When LuBiO₃ (R3̄) (at 4 GPa) is calculated with r2SCAN, the volume per atom is 14.3 Å3/atom.
We ran PET-OMAD-S (machine-learned potential) on SrIrGe₂ (R3̄m) (+0.75% biaxial strain in the (0001) plane) and found that its volume per atom is 20.9 Å3/atom.
We ran PBEsol on BaMg2In2 (I4/mmm) and found that its volume per atom is 29.0 Å3/atom.
We ran r²SCAN+rVV10 on SiSbH (R3m) and found that its volume per atom is 23.1 Å3/atom.